[hybrid DFT (HSE06)] MgZnSe2 (space group Cmmm): atomic volume = 25.9 Å^3/atom
[DFT (LDA)] Cu3AuAg2In4Sn2 (space group Fmm2): atomic volume = 19.6 Å^3/atom